Simulation summary

formula, symmetry, case, method, result
La3ScZn4 intermetallic, P4/mmm, "neutral zinc antisite on the lanthanum site (12-fold site), simulation box of 32 atoms", optB88-vdW, DOS within ~0.4 eV of EF 0.946 states/eV per atom
wurtsalt ZnZrN2, P3m1, "(11-20) surface, 8.2 Å film", r2SCAN+rVV10, computed lowest direct bandgap 2.508 eV
ordered Sn0.5Ge0.125Si0.375, Amm2, -, vdW-DF-cx, computed HOMO-LUMO energy gap ΔEHL 0.034 eV
Hf4AuGeN2, P-6m2, "arsenic dopant on a gold site, substitution level 1/4", PBEsol, DOS within ~0.4 eV of EF 0.388 states/eV per atom